HSE06 + spin-orbit coupling predicts that InAlN (6.25% In)/AlGaN (93.75% Al) grown on GaN(0001) (remark: this method failed a lab check: barrier for holes) has a VBM of the first layer relative to the second layer of -0.0585 eV.

When the interface of Ge with ZnSe is measured, the valence band offset is 1.52 eV (in size). HSE06 + spin-orbit coupling gives Ge/ZnSe grown on Ge(110) a VBM of the first layer relative to the second layer of 1.55 eV, a calculated E_g(first layer) of 0.716 eV and a calculated E_g(second layer) of 2.32 eV.